Simulation summary

With HSE06, we obtain for a vacancy of O next to a vacancy of Zr in monoclinic ZrO2 (P21/c) (charge -3, spin 1/2, on the O site with 3 Zr at a mean 2.09 Å, about C1 symmetry, nucleus: Zr with 6 O at 2.04 to 2.26 Å, with the most spin) (remark: hardly checked against measurements for such a metal; much of the isotropic part may be the PAW potential's error; the isotropic part is numerically unsure by about 3 MHz; the orbital term is left out, and may be large; the isotropic part lacks core polarization) a principal ⁹¹Zr hyperfine value (smallest in size) of -74.1 MHz, a principal ⁹¹Zr hyperfine value (middle in size) of -93.0 MHz and a principal ⁹¹Zr hyperfine value (largest in size) of -130 MHz.